Computed values

Task: estimate the GGA-PBEsol result for the band of the Si-O stretch of OH bonded to Si (mixed with the bend of OH bonded to Si; motion of the slab's own bonds; 2 modes per cell) at the reacting site after the step O-Mo(NMe2)3* → O-MoH(NMe2)2* + MeN=CH2 (earlier: Mo(NMe2)4 binds at O-H and loses NMe2 as HNMe2) on α-cristobalite SiO<sub>2</sub>(101) with a single-silanol density of 4.9 nm⁻² (A<sub>cell</sub> = 1.6 nm²) (remark: the product may have lower forms).
Answer: mean length of the stretching bonds 1.630 Å